DFT results

Crystal, Symmetry, Case, Functional, Remark, Result
Si-I, -, "C–Au defect pair (C(i)–Au(Si)), total magnetic moment 1 μB for q = 0 and 0 μB for q = -1", HISS, the spin is unsure; the same atoms are lower as another defect; may be a broken-symmetry spin state; such values missed their lab check, photoluminescence linewidth at 0 K for recombination of a conduction-band electron with the defect in charge state 0 0.12 eV; FWHM at 0 K of the luminescence from hole capture by a centre of charge -1 0.11 eV
Hf1 O2, #29, "C-on-O substitution, O site in a shell of 4 Hf, mean radius 2.18 Å, charge states +3 and +2 with net moments of 1 μB and 0 μB respectively", HSE06, it has rearranged away from the named sites; such values missed their lab check, photoluminescence linewidth at 0 K for recombination of a conduction-band electron with the defect in charge state +3 0.51 eV; FWHM at 0 K of the luminescence from hole capture by a centre of charge +2 0.53 eV
hexagonal La2O3, #164, "C-on-O substitution, total magnetic moment 2 μB for q = +2 and 1 μB for q = +1", HSE06, one charge is never the lowest (negative U); such values missed their lab check, photoluminescence linewidth at 0 K for recombination of a conduction-band electron with the defect in charge state +2 0.44 eV
wurtzite AlN, #186, "vacancy–Zn defect pair (V(N)–Zn(Al)), total magnetic moment 0 μB for q = +2 and 1 μB for q = +1", r2SCAN, such values missed their lab check, photoluminescence linewidth at 0 K for recombination of a conduction-band electron with the defect in charge state +2 0.53 eV
bixbyite Y2O3, -, "vanadium-on-Y substitution, Y site in a shell of 6 O, mean radius 2.28 Å, charge states +3 and +2 with net moments of 1 μB and 0 μB respectively", HISS, such values missed their lab check, photoluminescence linewidth at 0 K for recombination of a conduction-band electron with the defect in charge state +3 0.56 eV
4H-SiC, -, "Mg–Mg defect pair (Mg(Si)–Mg(Si)), on two quasi-cubic Si lattice sites, total spin moment 2 μB in the -2 charge state and 1 μB in the -3 charge state", HSE06, the spin is unsure; the pair isn't bound at some charges; such values missed their lab check, photoluminescence linewidth at 0 K for recombination of a conduction-band electron with the defect in charge state -2 0.42 eV; FWHM at 0 K of the luminescence from hole capture by a centre of charge -3 0.27 eV
alpha-quartz SiO2, -, "H–vacancy defect pair (H(i)–V(Si)), m = 1 μB (q = 0) and 0 μB (q = -1), metastable geometry for q = 0 and -1", r2SCAN, such values missed their lab check, photoluminescence linewidth at 0 K for recombination of a conduction-band electron with the defect in charge state 0 0.64 eV; FWHM at 0 K of the luminescence from hole capture by a centre of charge -1 0.55 eV
wurtzite GaN, P63mc, "In on Ga's site next to a vacancy of Ga, net spin 1 μB at charge -2 and 0 μB at charge -3", r2SCAN, such values missed their lab check, FWHM at 0 K of the luminescence from hole capture by a centre of charge -3 0.29 eV
α-Al2O3, -, "H–Hf defect pair (H(i)–Hf(Al)), total magnetic moment 1 μB for q = +1 and 0 μB for q = 0", HISS, one charge is never the lowest (negative U); such values missed their lab check, photoluminescence linewidth at 0 K for recombination of a conduction-band electron with the defect in charge state +1 0.79 eV; FWHM at 0 K of the luminescence from hole capture by a centre of charge 0 0.78 eV
Hf1 O4 Zr1, #7, "Si-on-Hf substitution, total magnetic moment 0 μB for q = 0 and 1 μB for q = -1, metastable configuration at q = 0", r2SCAN, the host also self-traps holes; such values missed their lab check, FWHM at 0 K of the luminescence from hole capture by a centre of charge -1 0.48 eV
ZB GaAs, -, "Ti interstitial defect, total magnetic moment 2 μB for q = +2 and 3 μB for q = +1", DD-r²SCAN, such values missed their lab check, photoluminescence linewidth at 0 K for recombination of a conduction-band electron with the defect in charge state +2 0.11 eV; FWHM at 0 K of the luminescence from hole capture by a centre of charge +1 0.11 eV
C, #227, "C self-interstitial, total magnetic moment 0 μB for q = 0 and 1 μB for q = -1", HSE06, the spin is unsure; may be a broken-symmetry spin state; such values missed their lab check, photoluminescence linewidth at 0 K for recombination of a conduction-band electron with the defect in charge state 0 0.07 eV; FWHM at 0 K of the luminescence from hole capture by a centre of charge -1 0.17 eV
zinc-blende GaP, F-43m, "Cu on Ga's site, net spin 1 μB at charge -1 and 0 μB at charge -2", HSE06, such values missed their lab check, photoluminescence linewidth at 0 K for recombination of a conduction-band electron with the defect in charge state -1 0.13 eV; FWHM at 0 K of the luminescence from hole capture by a centre of charge -2 0.13 eV